crystal & symmetry & system & method & remark & result \\
\hline
Be2 Cs1 I5 & C2 & substitutional Te on the I site (site 1 of 3), on 1 of 20 sublattice sites & WC & doubtful: it includes the strain energy of another functional's geometry & energy of substitution 2.1 eV \\
Au1 Mg1 Pd1 Pt1 & Pmmm & substitutional Pb on the Mg site, on 1 of 8 sublattice sites & DFT (PBEsol) & - & energy of substitution 1.3 eV \\
Co2 Cu1 Ta1 & P4/mmm & neutral Ta-on-Co antisite defect, relative to the pure elements, supercell of 32 atoms & r2SCAN+rVV10 & doubtful: it includes the strain energy of another functional's geometry & formation enthalpy 1.7 eV \\
CuAgZnSnS4 & P21 & - & r2SCAN-L & doubtful: it includes the strain energy of another functional's geometry & E$_{form}$ -0.5 eV per atom \\
Cl6 Cr1 La1 & Fm$\bar{3}$m & - & r2SCAN meta-GGA & - & E$_{form}$ -2.0 eV per atom \\
C1 Cr1 N1 Zr1 (11$\bar{2}$0) surface & R3m & 4.7 Å thick layer & DFT (PBEsol) & not the ground state & surface energy per unit area 2.6 J m-2 \\
MgHgTe2 & C2/c & - & HSE06 hybrid DFT & - & E$_{form}$ -0.6 eV per atom \\
Mg8 Pd2 Sn3 & Cmmm & - & r2SCAN meta-GGA & - & E$_{form}$ -0.3 eV per atom \\